Calculated properties

With DFT-r2SCAN, we obtain for LaYPtCu (space group Amm2) a phonon-limited resistivity at 300 K of 33.8 μΩ cm.

With CAM-B3LYP, we obtain for ZnSnP2 (space group P-4m2) a calculated band gap of 3.83 eV. When ZnSnP2 (chalcopyrite, I-42d) is measured, the band gap is 1.45 eV (300 K, direct, undoped).

Calculations on V2Se5 (space group C2/c) with DFT-r2SCAN yield a largest spin moment on one atom of 1.962 μB.

With DFT-PBEsol, we obtain for AgBPbO4 (space group I-4) a volume of 13.7 Å³/atom.